Computed values

Compound  Space group  Functional  Volume [Å^3/atom]
HfNbReRu  F4̄3m  DFT (r2SCAN)  16.5
Cd(OH)Br  P3m1  r²SCAN+rVV10  16.0